α-cristobalite SiO2(101) with 4.9 single silanols per nm², Hf atom (bonded to 4 O, and to O of the surface) of intact adsorbed Hf(OiPr)4, coverage 0.61 per nm² / r2SCAN on r2SCAN+rVV10 geometries (remark: at best metastable, as a reacted form is lower) / ground-state partial charge on Hf from Bader analysis 2.57 e / q_Bader(Hf) with the core hole (hole charge included) 2.71 e / extra electrons in the adsorbate's Bader volumes with the core hole relative to the ground state (overestimate of charge transfer) 0.10
a 3-atom Ru cluster on β-Si3N4(10-10) with 4.5 NH2 and 4.5 NH per nm², lowest form found, unreacted with the surface / rev-vdW-DF2 (remark: the same calculation in r2SCAN+rVV10 missed its lab check; may include a change of the surface itself; rests on an intact structure that is metastable against reacting with the surface) / per-atom dissociation energy of the supported cluster into isolated adatoms 1.41 eV / E_detach (one atom to an isolated adatom) 2.44 eV / excess energy per atom relative to the bulk metal 3.61 eV / mean adsorption energy per atom relative to free atoms (positive = exothermic) 3.54 eV
reaction Rh(acac)(CO)2* → Rh(acac)(CO)* + CO* on Rh(111) precovered with 23.5 B per nm², 1.57 nm² cell, acac: acetylacetonate / harmonic transition-state theory on r2SCAN+rVV10//rev-vdW-DF2 (remark: the same calculation in rev-vdW-DF2 missed its lab check on clean surfaces' barriers; the surface itself rearranges; the layer has a lower arrangement that the search missed; the search may have missed a lower arrangement of the layer; only an estimate, as no saddle converged; the slab's lower magnetic state isn't used; may be too fast, as any rise to the separated fragments isn't counted) / log₁₀ of the forward rate constant kf (s⁻¹) at 200 °C 1.2 / log₁₀ of the forward rate constant kf (s⁻¹) at 300 °C 3.4 / log₁₀ of the forward rate constant kf (s⁻¹) at 400 °C 4.9
amorphous ternary oxide containing indium and gallium in a mole ratio of 3 to 1, O atom (bonded to 4 In at 2.09 to 2.25 Å), non-defective cell, melt-quench realization 4 / r2SCAN with semicore states (remark: such values missed their lab check; a learned potential made the glass) / nuclear quadrupole coupling constant C_Q of ¹⁷O -3.14 MHz
Ni(PF3)4* dissociation to Ni(PF3)3* and PF3* on Al–Ni-terminated NiAl(110) with an adlayer of 12.2 Al atoms nm⁻², in-plane cell area 1.64 nm² / harmonic transition-state theory on optB88-vdW//rev-vdW-DF2 (remark: the same calculation in rev-vdW-DF2 missed its lab check on clean surfaces' barriers; may be too fast, as any rise to the separated fragments isn't counted) / log₁₀ of the forward rate constant kf (s⁻¹) at 200 °C 3.1 / log₁₀ of the forward rate constant kf (s⁻¹) at 300 °C 4.8 / log₁₀ of the forward rate constant kf (s⁻¹) at 400 °C 6.0 / log10 of the reactive sticking coefficient at 300 °C -7.4
C6* chain scission to CCCC* and C2* on Ru(10-15), chain-C6: a chain of bare carbon atoms / RPBE//rev-vdW-DF2 (remark: not checked against measurements) / reaction energy for separately adsorbed reactants and products -0.79 eV
SiGe (space group F-43m) doped with P to 1.5×10²¹ cm⁻³ (6.25% substitution of Ge), long-range-ordered alloy, regularly spaced neutral dopants, constrained to the pristine r2SCAN cell, no SO coupling / TASK on r2SCAN geometries (remark: the same calculation in HSE06 missed its lab check) / calculated bandgap shift upon doping, measured between the host-like band edges -0.022 eV
tetragonal tungsten silicide (I4/mmm, #139), substrate-free layer, 1.95 nm thick, parallel to the (001) plane, 15 atomic layers thick, terminated on each side by Si 1.29 Å above the next W plane before relaxation, current in the [010] direction at 300 K / RPBE on rescaled r2SCAN geometries (remark: not checked against measurements) / conductance per unit width in the ballistic limit 6.35 G₀/nm / area-normalized ballistic conductance 0.250 ×10¹⁵ S/m² / ballistic G/A as a fraction of the bulk value 1.91 / conductivity normalised by its bulk value at the same constant τ 1.35
YF3 (bulk) (Pnma), etch reaction YF3(s) + 3 HNMe2(g) → Y(NMe2)3(g) + 3 HF(g) / RPBE//r2SCAN+rVV10 (remark: only r2SCAN+rVV10 has a lab check's verdict) / overall reaction energy per removed atom 7.20 eV
reaction 3/2 RuSi(s) + Ru(chd)(CO)3(g) → 3/2 SiO2(s) + 5/2 Ru(s) + 7 C(s) + 2 CH4(g), chd: 1,3-cyclohexadiene / RPBE//rev-vdW-DF2 (remark: this method missed its lab check, putting depositions too far uphill) / electronic contribution to the reaction energy -6.86 eV / reaction free energy at 200 °C with each gas at 1 bar -6.77 eV / reaction free energy at 300 °C with each gas at 1 bar -6.74 eV / reaction free energy at 400 °C with each gas at 1 bar -6.70 eV
Zn-doped Σ13 (510)[001] symmetric tilt grain boundary in bcc Mo, 0.76 nm² per solute atom / PBEsol (remark: the same calculation in r2SCAN missed its lab check) / minimum segregation energy over all sites, relative to a substitutional site in bulk Mo (negative if bound) -0.57 eV
gas-phase reaction Al(N(CH3)2)(CH3)2 → AlH(CH3)2 + CH3NCH2 / PBE0-D3(BJ) (remark: the same calculation in ωB97M-V missed its lab check) / enthalpy change for the reaction at 298 K 196.9 kJ/mol / reaction entropy at 298 K and 1 bar 174 J/(mol K)
zinc blende gallium monophosphide, substitutional Ge impurity at the P site (Ge(P)), charge state -1, free-carrier scattering neglected, defect concentration 1 × 10²⁰ cm⁻³ / r2SCAN + T-matrix and Boltzmann transport (remark: this method missed its lab check on dopants that give free carriers; the defect's scattering is probably a little low) / relative lowering of the 300 K lattice thermal conductivity 42 % / defect contribution to the thermal resistivity at 300 K 7.0 m K/kW
WS2 (2H polytype, P63/mmc) containing 7.7×10²⁰ P atoms per cm³ on 2.08% of its S lattice sites, bulk layered structure, periodically repeated neutral impurities, r2SCAN+rVV10 lattice of the pure host, spin-orbit coupling not included / r2SCAN on r2SCAN+rVV10 geometries (remark: not checked against measurements) / energy of the conduction valley at 0.25 of the way from K to H relative to the band edge (undoped host) 0.168 eV / change on doping in the energy of the conduction valley at 0.25 of the way from K to H relative to the band edge 0.002 eV
intermediate of the gas-phase ligand exchange Rh(C2H4)2Cp + Al(CH3)3 → Rh(C2H4)2(CH3) + Al(CH3)2Cp, singlet spin state, old bonds retained alongside the new / PBE0-D3(BJ)//ωB97X-D3(BJ) (remark: not checked against measurements) / enthalpy relative to the separated reactants at 298 K 28.6 kJ/mol
ionization equilibrium [CoF2(H2O)4]⁺ ⇌ H⁺ + [CoF2(OH)(H2O)3] in aqueous media / ωB97M-V/SMD//B3LYP-D4 with no outer waters and a literature proton hydration energy (remark: this method missed its lab check; the method's mean absolute error on like measurements is 4.1 log units; a closed shell was kept, though an open one is lower) / acid dissociation constant (pKa) at 25 °C 1.4 / standard Gibbs free energy change for the reaction at 25 °C 7.8 kJ/mol
bare AlN (10-10) substrate, C atom (bonded to 3 H and Si; one of 3 alike) of intact adsorbed SiMe3Cl, θ = 1.08 nm⁻² / PBEsol ΔSCF on r2SCAN+rVV10 geometries (remark: its lab check passed, but had no case like this; at best metastable, as a reacted form is lower) / carbon 1s ionisation energy referred to the adsorbate-free surface's vacuum level after calibration against a single measured line 289.69 eV
gas-phase oxidative addition IrCp(CO) + H2 → IrH2Cp(CO) / PBE0-D3(BJ)//ωB97X-D3(BJ) (remark: the same calculation in ωB97M-V missed its lab check on activation energies; strong spin-orbit coupling is left out) / activation enthalpy at 298 K relative to the separated reactants on the triplet surface 39.9 kJ/mol
tetragonal tin monophosphide / r2SCAN + SOC + Boltzmann transport (remark: the same calculation in r2SCAN missed its lab check) / phonon-limited electrical resistivity along a at 673 K 14.7 uOhm cm / electron-phonon resistivity at 673 K along [001] 113 uOhm cm / phonon-limited electrical resistivity at 673 K, averaged over directions 20.7 uOhm cm
monoclinic Al3N4Y (Cm, #8), substitutional Si impurity at the N site (Si(N)), alloy with ordered site occupancy, 2a crystallographic site with 4 adjacent aluminum atoms, 2.02 Å away on average / r2SCAN (remark: this charge state isn't settled) / nearest-neighbor Si-N distance (charge state +5) 1.72 Å / displacement of Si from the lattice site in charge state +5 1.82 Å / nearest-neighbor Si-N distance (charge state +4) 1.74 Å / displacement of Si from the lattice site in charge state +4 1.90 Å / nearest-neighbor Si-N distance (charge state +2) 1.75 Å / displacement of Si from the lattice site in charge state +2 0.27 Å
gaseous HfCl2(OH), name: dichloro(hydroxo)hafnium / PBE0-D3(BJ)//ωB97X-D3(BJ) (remark: not checked against measurements) / vertical ionization potential 7.64 eV / ionization energy (adiabatic) 7.33 eV / EA_vert 0.84 eV / electron affinity (adiabatic) 0.96 eV / VDE of the anion 1.25 eV
rocksalt-TiN(001)/fcc-Ir(111) interface, bottom-to-top order, 11:16 surface-cell match, maximum strain 1.8%, 4° twist between close-packed rows of successive crystals / r2SCAN (remark: an idealized interface; a lower structure may exist) / interlayer spacing (between the lower TiN and the upper Ir) 2.45 Å / d_min(N–Ir) across the lower TiN/upper Ir interface 2.14 Å / d_min(Ti–Ir) across the lower TiN/upper Ir interface 2.50 Å
cubic cobalt disilicide (Fm-3m, #225), cleavage fracture on (100) planes, fluorite-type structure, with a stepped cut in a cell of 5.31 × 5.31 Å / r2SCAN+rVV10 on r2SCAN geometries (remark: not checked against measurements; r2SCAN probably overstates the clean faces' magnetism) / Griffith work of fracture after relaxation (both fracture surfaces together, lowest-energy structure identified by r2SCAN) 5.45 J m⁻²
EtSH adsorbed on Ge(100)-(2×1), with one H on each dimer atom, coverage 0.78 per nm², intact / rev-vdW-DF2//r2SCAN+rVV10 (remark: not checked against measurements) / energy of adsorption, negative when adsorption is favorable -0.27 eV
disordered bcc W0.75Mo0.25 alloy slipped on (110) by half the Burgers vector 1/2[1-11], segregation-free / r2SCAN (remark: not checked against measurements) / gamma-surface energy (GSFE) 1857 mJ/m²
HF/anatase-TiO2(001), clean surface, coverage 0.78 per nm², reacted: split into F (on Ti) and H (on O), 1 F-H bond opened / r2SCAN+rVV10 (remark: not checked against measurements; the real surface's reconstruction is left out) / reactive adsorption energy E_ads vs. gas-phase adsorbate (more negative = stronger binding) -2.65 eV
single Mg impurity in hydrogenated a-SiC with 42% H, mean over the most stable site of each cell / r2SCAN+rVV10 on r2SCAN geometries (remark: not checked against measurements; the glass is a bond-switching model) / charge-state transition level (+2/0) referenced to the VBM 0.56 eV
wurtzite gallium mononitride, substitutional Ni impurity at the Ga site (Ni(Ga)), charge -1, spin 1, about C1 symmetry, nucleus: N with 3 Ga at 1.90 to 1.92 Å and 1 Ni at 2.01 Å, 2.01 Å from the atom with the most spin, the lower in isotropic coupling's size of 2 such / r2SCAN on HSE06 geometries (remark: in a test radical the isotropic part was over 25% off the all-electron value) / isotropic hyperfine parameter A_iso of ¹⁴N 8.29 MHz / nitrogen-14 anisotropic hyperfine parameter (A∥ − a)/2 1.98 MHz
hydrogenated a-SiCN containing 21 atom % H (Si46N32C26H28 supercell), reaction Si-H + HF → Si-F + H2 of one molecule with one Si-H bond, at one 1.49 Å bond picked as typical, with the attacked Si bonded to H at 1.49, N at 1.80, C at 1.88 and C at 1.96 Å, and the leaving H to 1 Si / PBE0-D3(BJ) on r2SCAN+rVV10 geometries (remark: the same calculation in r2SCAN+rVV10 missed its lab check on reaction energies; the glass is a bond-switching model; this glass's gap and easiest reactions may be those of defects) / final-state energy relative to the free reactant molecule and pristine glass (by-product in the gas phase, negative if exoergic) -1.32 eV
hexagonal vanadium disilicide (P6222, #180), Cl interstitial (Cl(i)) / PBEsol + defect scattering theory (remark: not checked against measurements; only the initial slope, as a whole at.% may add far less) / direction-averaged residual resistivity per atomic percent in the dilute limit 86.6 μΩ cm per at.%
gaseous Si2H4, name: disilene / CCSD(T)//ωB97X-D3(BJ) / vertical ionization potential 8.14 eV / ionization energy (adiabatic) 8.00 eV / electron affinity (adiabatic) 1.16 eV
interstitial O at the 180° domain wall on (010) in polar orthorhombic (Pca21) Hf0.5Zr0.5O2, tetragonal pattern unchanged across the wall, polar layers unshifted, cations ordered in alternating planes ⊥ c, charge q = -2, defect position (0, 0, 0.5) in nonpolar parent-cell coordinates, wall area 53 Å²/defect, non-crossing wall motion (each O stays in its own cation tetrahedron) / PBEsol on r2SCAN+rVV10 geometries (remark: not checked against measurements) / barrier to domain-wall motion in the defect-free reference, same wall area 0.127 eV